Calculated properties

rev-vdW-DF2//r²SCAN+rVV10 predicts that the reaction O-H* + Si(nPr)Cl3 → O-Si(nPr)Cl2* + HCl (first ligand exchange) on amorphous SiO2 with an areal OH density of 4.1 groups/nm² (1.45 nm² surface cell) (remark: r2SCAN+rVV10 missed its lab check on barriers; a higher saddle may lie on the way; one patch of a glass that a learned potential made) has an activation energy from the adsorbed state of 1.27 eV, a transition-state energy relative to the separated reactants of 0.54 eV, a backward barrier from the adsorbed products of 1.15 eV and an effective energy barrier including the desorption step (largest climb from any state to any later state) of 1.27 eV.